Simulation summary

1. zinc-blende BP, point defect Ta<sub>B</sub>, charge +2, Ta relaxed off the site: DFT-HSE06 (remark: from a small supercell, whose images affect the defect strongly) interatomic distance from Ta to each of its 3 nearest P among the neighbours of Ta and of its original site 2.27 Å, Ta–P bond-stretching force constant k (3 closest P among the neighbours of Ta and of its original site) 20.2 eV/Å², interatomic distance from Ta to each of its 3 nearest B among the neighbours of Ta and of its original site 2.55 Å, Ta–B bond-stretching force constant k (3 closest B among the neighbours of Ta and of its original site) 2.4 eV/Å², Ta–P distance (4th nearest P among the neighbors of Ta and of its original site) 2.66 Å, stretching constant k(Ta–P) for the 4th nearest P among atoms neighboring Ta or its starting site 4.1 eV/Å²